formula; space group; case; method; remark; result
Ga2Al3As4Sb; Imm2; -; DFT-LDA; -; reciprocal of the direction-averaged inverse hole effective mass 0.148 m0
Mg2Cu4Si2S2SbTe5; P1; close dopant pair; r2SCAN meta-GGA; doubtful; pair binding energy (negative = bound) -0.311 eV
CrAl; P4/nmm; neutral Al vacancy, 32-atom cell; HSE12s; -; average DOS within approximately ±0.4 eV of the Fermi level 0.368 states/eV per atom
Al3As2Sb; Pmn21; -; r2SCAN+rVV10; doubtful: it includes the strain energy of another functional's geometry; enthalpy of formation -0.45 eV/atom
intermetallic Zr5Pb3; P63/mcm; neutral Pb-on-Zr antisite (5-fold site), 32-atom simulation cell; r2SCAN meta-GGA; -; average DOS within approximately ±0.4 eV of the Fermi level 0.672 states/eV per atom
Pb3SnO6 (lead tin oxide); R-3; (11-20) surface plane, slab thickness = 5.9 Å; DFT-LDA; doubtful: it includes the strain energy of another functional's geometry; surface energy 0.65 J/m²
LiPoO2Br; P21/m; (010) surface plane, slab thickness = 6.1 Å; HSE06 hybrid DFT; -; ionization potential (IP) 6.88 eV
intermetallic TaMo5; P-3m1; (10-10) surface plane, slab thickness = 15.5 Å; r2SCAN+D3(BJ)-ATM+SOC; -; work function Φ 4.04 eV
NbFeGe (niobium iron germanide); Pnma; (001) surface plane, slab thickness = 10.5 Å; PET-OMat-S (machine-learned potential); -; surface energy 2.34 J/m²
La2Ti2SiO9; C2/m; -; r2SCAN+rVV10; doubtful: it includes the strain energy of another functional's geometry; enthalpy of formation -3.58 eV/atom
intermetallic Ir3Rh; -; (0001)-oriented film, with a thickness of about 11 Å; r2SCAN meta-GGA; -; average DOS within approximately ±0.2 eV of the Fermi level 1.287 states/eV per atom
Ga7AlAs8 (gallium aluminum arsenide); Fmm2; In substituting for Ga (site 2 of 3), substituted fraction x = 1/14; HSE06 hybrid DFT; doubtful: it includes the strain energy of another functional's geometry; substitution energy E_sub 0.35 eV